At the r²SCAN+SOC level, the (100) facet of SrPt2GaAl (space group I-4m2, No. 119) (6.3-Å-thick slab) shows a work function φ of 3.69 eV.

At the vdW-DF3-opt1 level, the (100) facet of MgPt5Ag2 (space group I4/mmm, No. 139) (3.9-Å-thick slab) shows a work function φ of 5.16 eV.